{"compound": "MgZn3Se4", "space_group": "P-43m", "system": "interstitial Al, an ordered alloy", "method": "r²SCAN", "minimum Al–Se interatomic distance in charge state +3 [Å]": 2.39}